Calculated properties

With HSE06 on r2SCAN geometries, we obtain for a Zn atom (neighbours O at 1.91, 1.95 and 2.09 Å; H at 1.68 Å; nearest metal In at 3.03 Å; 1.68 Å from the defect) at an O vacancy holding one H (charge 0; as H on metal; the missing O was bonded to 1 In, 1 Ga and 2 Zn; nearest metals Zn at 1.8 Å, Ga at 1.9 Å, Zn at 2.1 Å, In at 2.6 Å and Zn at 3.3 Å) in amorphous In-Ga-Zn oxide (In:Ga:Zn = 4:2:3) (remark: a learned potential made the glass; it may ionize in a larger cell; this form is never the stable one in HSE06) a l = 0 component of the spin population in the atom's PAW augmentation sphere of 0.002 electrons, an on-site p spin magnetisation within the PAW radius of 0.007 electrons and a spin-up minus spin-down d occupation in the atom's PAW sphere of 0.004 electrons.
Calculations on an O atom (neighbours Ga at 1.89 Å (which has 3 O), Zn at 1.99 Å (4 O), Zn at 2.04 Å (4 O), In at 2.25 Å (5 O); 2.82 Å from the defect) at an O vacancy holding one H (charge 0; as H on metal; the missing O was bonded to 1 In, 1 Ga and 2 Zn; nearest metals Ga at 2.0 Å, Zn at 2.2 Å, In at 2.3 Å, Zn at 2.4 Å and In at 3.5 Å) in amorphous form of InGaZnO4 with r2SCAN meta-GGA (remark: a learned potential made the glass; it may ionize in a larger cell; this form is never the stable one in HSE06) yield a l = 0 component of the spin population in the atom's PAW augmentation sphere of 0.015 electrons and an on-site p spin magnetisation within the PAW radius of 0.054 electrons.